RuCoAl2 in Fm-3m
functional: GGA-PBEsol
average DOS within approximately ±0.2 eV of the Fermi level: 0.537 states/eV per atom
mean Fermi velocity ⟨vF⟩: 4.534 10⁵ m/s

Co2IrAl in Immm
functional: GGA-PBEsol
average DOS within approximately ±0.2 eV of the Fermi level: 1.046 states/eV per atom
mean Fermi velocity ⟨vF⟩: 2.284 10⁵ m/s
spin polarization around the Fermi energy: -54.12 %
largest local magnetic moment (spin contribution): 1.537 Bohr magnetons
ħω_p (directional average): 4.372 eV
direction-averaged ρλ: 8.918 10⁻¹⁶ Ω m²

BiGeSbSe₄ in R3m, biaxially strained by +1.5% in the (0001) plane
functional: LDA
average DOS within approximately ±0.2 eV of the Fermi level: 0.331 states/eV per atom

Ge₄Si₂Ti₂W in C2, uniaxial strain ∥ [010]: +2.4%
functional: LDA
average DOS within approximately ±0.2 eV of the Fermi level: 0.317 states/eV per atom

ordered InP₀.₂₅Sb₀.₇₅ in P3m1, +1.6% (0001) biaxial strain, out-of-plane dimension fixed
functional: LDA
average DOS within approximately ±0.2 eV of the Fermi level: 0.065 states/eV per atom

ReS₄Sn in P3m1
functional: LDA
average DOS within approximately ±0.2 eV of the Fermi level: 0.493 states/eV per atom
spin polarization around the Fermi energy: 56.87 %
largest local magnetic moment (spin contribution): 0.541 Bohr magnetons

CuOPtSe in R3m, biaxially strained by -1% in the (101̄0) plane
functional: AM05
average DOS within approximately ±0.2 eV of the Fermi level: 0.602 states/eV per atom

Sn4C3Ge in R3m
functional: WC
average DOS within approximately ±0.2 eV of the Fermi level: 0.194 states/eV per atom

Li₂MoO₆Ti in P4/mmm, at 5 gigapascals
functional: GGA-PBE
remark: doubtful
average DOS within approximately ±0.2 eV of the Fermi level: 0.064 states/eV per atom

B₂FeZr₂ in P4/mbm, +2.4% shear deformation between [001] and [100]
functional: GGA-PBE
average DOS within approximately ±0.2 eV of the Fermi level: 0.363 states/eV per atom
spin polarization around the Fermi energy: 1.45 %
largest local magnetic moment (spin contribution): 0.488 Bohr magnetons
strain energy per atom: 3.692 meV per atom
shearing stress: 3.883 GPa

GeIrNiSi in Pm, biaxially strained by -2.25% in the (001) plane
functional: SCAN
average DOS within approximately ±0.2 eV of the Fermi level: 0.324 states/eV per atom

ordered Sn₀.₂₅Ge₀.₇₅ in P3m1, +1.6% (0001) biaxial strain, out-of-plane dimension fixed
functional: PBEsol+SOC
average DOS within approximately ±0.2 eV of the Fermi level: 0.095 states/eV per atom
strain energy per atom: 5.771 meV per atom
mean biaxial stress (tension positive): 2.169 GPa

HfPtSi2 in Pmn21
functional: GGA-PBE
average DOS within approximately ±0.2 eV of the Fermi level: 0.302 states/eV per atom

ordered Sn₀.₂₅Ge₀.₆₂₅Si₀.₁₂₅ in P3m1, +1.2% shear deformation between [0001] and [112̄0]
functional: PBE+D3(BJ)
average DOS within approximately ±0.2 eV of the Fermi level: 0.106 states/eV per atom

YSc2N3 in P-3m1, -4.5% biaxial strain in the (0001) plane
functional: GGA-PBEsol
average DOS within approximately ±0.2 eV of the Fermi level: 0.047 states/eV per atom
strain energy per atom: 73.99 meV per atom
mean biaxial stress (tension positive): -22.84 GPa

Pb2Si3C4Ge in R3m
functional: rev-vdW-DF2
average DOS within approximately ±0.2 eV of the Fermi level: 0.162 states/eV per atom

CuNiRu₂ in R3m
functional: SCAN
average DOS within approximately ±0.2 eV of the Fermi level: 1.071 states/eV per atom
mean Fermi velocity ⟨vF⟩: 3.433 10⁵ m/s

MgAg2 in Fd-3m
functional: GGA-PBE
average DOS within approximately ±0.2 eV of the Fermi level: 0.399 states/eV per atom

Sn4SiGe5 in Imm2, +1.5% biaxial strain in the (001) plane
functional: GGA-PBE
average DOS within approximately ±0.2 eV of the Fermi level: 0.106 states/eV per atom
strain energy per atom: 3.166 meV per atom
mean biaxial stress (tension positive): 1.195 GPa

ordered Zr₀.₅Hf₀.₅GeSi in C2, at the lattice parameters of ZrTiGe₂Si₂
functional: r²SCAN
average DOS within approximately ±0.2 eV of the Fermi level: 0.276 states/eV per atom

AsGaInN in P3m1
functional: GGA-PBE
average DOS within approximately ±0.2 eV of the Fermi level: 0.111 states/eV per atom
arithmetic mean of the Voigt and Reuss shear moduli: 37.59 GPa
Young's modulus (Voigt–Reuss–Hill average): 97.51 GPa
C11: 133.2 GPa
C12: 60.85 GPa
C13: 41.05 GPa

Ag5CuSn2 in Pmm2, -3% biaxial strain in the (010) plane
functional: vdW-DF-cx
average DOS within approximately ±0.2 eV of the Fermi level: 0.263 states/eV per atom
mean biaxial stress (tension positive): -3.343 GPa

Co₃Ge₂SiTi₃ in P6̄2m
functional: LDA
remark: doubtful: the average over energy may be far from the value at the Fermi level itself, and can even change the other way
average DOS within approximately ±0.2 eV of the Fermi level: 0.915 states/eV per atom

C₃GeRu₄ in R3m
functional: r²SCAN
average DOS within approximately ±0.2 eV of the Fermi level: 0.656 states/eV per atom